Simulation summary

According to hybrid DFT (HSE06), a neutral Sn-on-Au antisite in TiAu2Sn in P4/mmm (32-atom cell, from the pure elements) (remark: doubtful: it includes the strain energy of another functional's geometry) has a formation energy E_f of 0.1 eV. According to TM, a neutral native Ca interstitial in CaPS3 in R-3 (40-atom cell, from the pure elements) (remark: doubtful: it includes the strain energy of another functional's geometry) has a formation energy E_f of -0.7 eV.